Q: What does r2SCAN with HSE06 band edges give for a Ti_Nb center in Ba3Nb2O18P4 [P-1, No. 2]?
A: The zero phonon line (electron capture at charge 0) is 3.30 eV, the relaxation energy (electron capture at charge 0) is 1.55 eV, the mean phonon energy (electron capture at charge 0) is 74 meV, the lower bound on the Huang Rhys factor (electron capture at charge 0) is 21.0, the classical barrier to nonradiative capture (electron capture at charge 0) is 0.49 eV and the emission peak if radiative (electron capture at charge 0) is 1.75 eV.

Q: What does r2SCAN+rVV10 give for the (010) facet of AlGaInSb3 [Imm2, No. 44] (outermost layer AlGaInSb3, subsurface AlGaInSb3, from the bulk band edges)?
A: The ionization energy is 4.76 eV.

Q: What does r2SCAN+U give for the (11-1) surface of BaW2O6 [C2/m] (ending in 2 O over W, from the bulk band edges)?
A: The ionization energy is 5.25 eV.

Q: What does r2SCAN+rVV10 with HSE06 band edges give for a Eu_Li center in TiTlLi3S4 [P-43m, No. 215] (at the chemical potential limit most favorable to the defect)?
A: The formation energy with Fermi level in mid gap is 1.12 eV.

Task: estimate the r2SCAN+rVV10 result for the (1110) facet of Cd2Hg2MgSe5 [I-4m2, No. 119] (outermost layer Cd2Hg2MgSe5, subsurface Cd2Hg2MgSe5, from the bulk band edges).
Answer: electron affinity 5.24 eV

Task: estimate the r²SCAN result for the (010) facet of potassium strontium hexanitrocuprate(II) [Fmmm, No. 69] (outermost layer N, subsurface K2O4 and, on the other side, outermost layer 2 O, subsurface SrCuN4O4).
Answer: mean surface energy 0.28 J/m², empty surface states below conduction bottom 0.42 eV and mean tensile surface stress averaged over directions 0.8 N/m

Task: estimate the HSE06 result for the (33-1) facet of Zn3TeS2 [Cc, No. 9] (outermost layer Zn2TeS2, subsurface Zn, from the bulk band edges).
Answer: electron affinity 3.52 eV

Task: estimate the r2SCAN+rVV10 result for the (113) facet of Bi2SnIn2 [C2/m, No. 12] (outermost layer In (out of InBi), subsurface Bi (out of InBi) and In).
Answer: outer atoms move out from slab middle (In) -0.56 Å

Task: estimate the r2SCAN with HSE06 band edges result for a Se_i center in Sc4SeS5 [C2/m, No. 12] (at the chemical potential limit most favorable to the defect) (remark: further charges may be stable).
Answer: formation energy with Fermi level in mid gap 1.36 eV

Q: What does r²SCAN give for the (01-12) surface of L11 PtCu [R-3m] (ending in PtCu over PtCu)?
A: The work function is 5.31 eV.

Q: What does r²SCAN give for F_i migration in bulk 2H-molybdenum disulfide [P63/mmc, No. 194] (-1 charge state) (remark: r2SCAN's barrier changed by -0.11 eV from the smaller supercell to the larger, so it may not be converged in the cell's size)?
A: The migration barrier (within the (0 0 1) plane) is 1.12 eV and the upper bound on the migration barrier (in all three dimensions) is 3.54 eV.

Q: What does r2SCAN with HSE06 band edges give for a Ge_Sb center in GaPt2Zr2Sb [I-42d, No. 122] (at the chemical potential limit most favorable to the defect)?
A: The formation energy with Fermi level at valence band top (charge 0) is 0.67 eV and the formation energy with Fermi level at valence band top (charge -1) is 0.71 eV.

Task: estimate the HSE06 result for Tb on Ba's site in yavapaiite-type BaGe(PO4)2 [C2/m] (remark: 4f levels left out).
Answer: transition level above valence band (+1/-1) 4.35 eV and transition level below conduction band (+1/-1) 2.19 eV

Q: What does r2SCAN with HSE06 band edges give for a v_P center in ZnSiAsP [Cc, No. 9]?
A: The zero phonon line (hole capture at charge -1) is 0.91 eV, the relaxation energy (hole capture at charge -1) is 0.15 eV, the mean phonon energy (hole capture at charge -1) is 29 meV, the lower bound on the Huang Rhys factor (hole capture at charge -1) is 5.2, the classical barrier to nonradiative capture (hole capture at charge -1) is 0.97 eV and the emission peak if radiative (hole capture at charge -1) is 0.76 eV.

Task: estimate the DD-RSH-CAM result for a N_O center in yttrium oxyfluoride [Pnma, No. 62].
Answer: transition level above valence band (+3/+2) 2.83 eV, transition level below conduction band (+3/+2) 5.68 eV, transition level above valence band (0/-1) 3.81 eV and transition level below conduction band (0/-1) 4.70 eV

Q: What does r²SCAN give for the (20-1) surface of Ti5NbC5 [C2/m] (ending in Ti3C2 over Ti)?
A: The work function is 3.91 eV.